Calculated properties

Ir–acac bond scission in Ir(acac)(CO)2* yielding Ir(CO)2* + acac* on Ir(111) precovered by 5.0 O per nm² (1.61 nm² cell, acac: acetylacetonate) was studied in optB88-vdW//rev-vdW-DF2 (remark: the same calculation in rev-vdW-DF2 missed its lab check on clean surfaces' barriers; only an estimate, as no saddle converged), where its activation barrier from the adsorbed reactant equals 1.04 eV, its energy of the transition state relative to the gas-phase reactant equals -1.49 eV and its energy of the transition state less that on the clean surface, both relative to the gas equals 0.29 eV.